compound; symmetry; system; method; direction-averaged surface stress (tensile positive) [N/m]
Ca3Al2As4; C2/c; (10-1) surface, ending in Al over CaAs; DFT (r2SCAN); 0.3
(11-20) Mo3Te4 surface; R-3; Te-terminated, with Te beneath; DFT (r2SCAN); 0.4
(001) FeYSi surface; P4/nmm; Y-terminated, with Si beneath; DFT (r2SCAN); 1.1
(101) NiKRb2F6 surface; I4/mmm; terminated by half a layer of K, with Rb beneath; r2SCAN+U; 0.5
(10-12) Mn2SrSb2 surface; P-3m1; Sb-terminated, with Mn beneath; r2SCAN+rVV10; -0.2
Tm2ReB6; Pbam; (100) surface, ending in B over half a plane of B and Tm; DFT (r2SCAN); 1.3
(010) Cr2Bi6O15 surface; Ccc2; O-terminated, with Bi beneath; DFT (r2SCAN); 0.2
(001) Zn13Rh surface; C2/m; terminated by half a layer of Zn, with Zn and 2 Zn beneath; DFT (r2SCAN); 0.4